{"compound": "Nb₃Au₂/3C-SiC(100) contact", "method": "r²SCAN with HSE06 band edges", "remark": "this method failed its lab check", "barrier height ΦBn [eV]": 0.54, "barrier height ΦBp [eV]": 1.69}